r2SCAN meta-GGA run on Ti3Pd4Zn2 (space group #12) finished: DOS at the Fermi level = 0.53 per eV per atom
r2SCAN meta-GGA run on Mg2ZnAs2 (space group P3m1) finished: splitting of the top two valence bands = 0.00 eV
r2SCAN meta-GGA run on CaWB4 (space group #191) finished: CIE 1976 lightness = 71, CIELAB a* = 6, CIELAB yellow-blue coordinate b* = 1, metric chroma C*_ab = 6
r2SCAN+rVV10 run on C6H16Cl6N4O4Re (space group #2) finished: mean Bader atomic volume of nitrogen = 13.5 Å3, mean Bader atomic volume of hydrogen = 2.9 Å3, mean Bader atomic volume of rhenium = 13.3 Å3, mean Bader atomic volume of carbon = 9.4 Å3, mean Bader atomic volume of oxygen = 18.8 Å3, mean Bader atomic volume of chlorine = 29.2 Å3
r2SCAN meta-GGA run on La2MnZn3Ge4 (space group #115) finished: La 5d partial density of states at the Fermi level per eV per La atom = 0.72, La 4f partial density of states at the Fermi level per eV per La atom = 0.12, Mn 3d partial density of states at the Fermi level per eV per Mn atom = 0.76, Zn 3d partial density of states at the Fermi level per eV per Zn atom = 0.010, Ge 4s partial density of states at the Fermi level per eV per Ge atom = 0.032, Ge 4p partial density of states at the Fermi level per eV per Ge atom = 0.15
r2SCAN meta-GGA run on Ag4CuF7 (space group C2/m) finished: magnetic moment = 0.17 μB/atom
r2SCAN meta-GGA run on Pd2Pt2SeS3 (space group #115) finished: Pd 4d partial density of states at the Fermi level per eV per Pd atom = 0.064, Pt 5d partial density of states at the Fermi level per eV per Pt atom = 0.11, Se 4p partial density of states at the Fermi level per eV per Se atom = 0.034, S 3p partial density of states at the Fermi level per eV per S atom = 0.026
r2SCAN meta-GGA run on Sc10B2Cl15 (space group #2) finished: Sc–B nearest-neighbor distance = 2.29 Å, Sc–Cl nearest-neighbor distance = 2.52 Å
r2SCAN meta-GGA run on CaMg2Zn2Ga2 (space group #166) finished: modulus of rigidity (G) = 44.3 GPa, Young's modulus = 104 GPa, Poisson's ratio ν = 0.18, density = 4.25 g/cc, bulk modulus −V(∂P/∂V) = 52.3 GPa, universal elastic anisotropy (A_U) = 0.35
r2SCAN meta-GGA run on CaCd2ZnO4 (space group #10) finished: formation energy relative to the convex hull = 78 meV/atom, E_coh per atom = 3.91 eV/atom, density = 6.59 g/cc
r2SCAN meta-GGA run on La6Mg2FeCo (space group R3m) finished: unscreened free-carrier plasma energy ħω_p = 3.22 eV, smallest principal Drude plasma energy ħω_p = 3.16 eV, lowest plasmon excitation energy = 10.23 eV, Q_LSP (−ε′/ε″) at 633 nm = 0.12, opaque-surface solar absorptance α_sol = 38 %, luminous transmittance of a 10 nm thick film = 29 %
r2SCAN meta-GGA run on Sr4HfO6 (space group #167) finished: average volume per atom = 15.7 Å3/atom
r2SCAN+U run on K3Ba2NpO6 (space group C2/m) finished: Bader partial charge averaged over K sites = 0.82 e, Bader partial charge averaged over Ba sites = 1.51 e, Bader partial charge averaged over Np sites = 2.59 e, Bader partial charge averaged over O sites = -1.34 e
r2SCAN meta-GGA run on Ba3Sc2O5Te (space group #123) finished: stiffness coefficient c11 = 158 GPa, stiffness coefficient c12 = 80.9 GPa, stiffness coefficient c13 = 47.3 GPa, stiffness coefficient c33 = 96.5 GPa, stiffness coefficient c44 = 46.9 GPa, stiffness coefficient c66 = 77.1 GPa
r2SCAN meta-GGA run on Y3Ga2Sn2 (space group #71) finished: absorption cross section per particle volume (C_abs/V) for a small sphere immersed in water, 400 to 700 nm = 14 μm²/μm³, absorption cross section per particle volume (C_abs/V) for a small sphere immersed in water, 700 to 1350 nm = 5.7 μm²/μm³
r2SCAN meta-GGA run on Rb2KRhF6 (space group #87) finished: Rh–F nearest-neighbor distance = 1.98 Å, K–F nearest-neighbor distance = 2.50 Å, Rb–F nearest-neighbor distance = 2.91 Å
r2SCAN+rVV10 run on HgAu2Te2 (space group #12) finished: splitting of the top two valence bands = 0.85 eV
r2SCAN+rVV10 run on CsLaZn2Br8 (space group R-3) finished: Bader partial charge averaged over Cs sites = 0.87 e, Bader partial charge averaged over La sites = 2.04 e, Bader partial charge averaged over Zn sites = 1.03 e, Bader partial charge averaged over Br sites = -0.62 e
r2SCAN shifted to the HSE06 gap run on Ca2AgSbO6 (space group P21/m) finished: index of refraction at 7° to the a-axis for a wavelength of 589 nm = 1.99, refractive index n_b at 589 nm = 3.08, index of refraction at 589 nm almost perpendicular to the ab-plane = 3.84
r2SCAN meta-GGA run on La4MgZn5 (space group #123) finished: modulus of rigidity (G) = 21.0 GPa, Young's modulus = 55.1 GPa, Poisson's ratio ν = 0.31, density = 6.08 g/cc, bulk modulus −V(∂P/∂V) = 48.7 GPa, universal elastic anisotropy (A_U) = 0.75
r2SCAN meta-GGA run on InGa3N4 (space group #8) finished: Pugh's ratio B/G = 1.93, speed of sound (longitudinal) = 6.86 km/s, speed of sound (transverse waves) = 3.80 km/s, average sound velocity = 4.23 km/s, Debye temperature = 545 K, minimum phonon thermal conductivity = 1.5 W/(m K)
r2SCAN+rVV10 run on C6N2Se2S2Cl2 (space group P21/c) finished: m_h* along a = 0.38 mₑ, effective hole mass parallel to b = 1.6 mₑ
r2SCAN meta-GGA run on Li5V2N5 (space group #12) finished: V–N nearest-neighbor distance = 1.69 Å, Li–N nearest-neighbor distance = 2.05 Å
r2SCAN meta-GGA run on Er3NiAl3Ge2 (space group #189) finished: CIE 1976 lightness = 75, CIELAB a* = 2, CIELAB yellow-blue coordinate b* = -3, metric chroma C*_ab = 3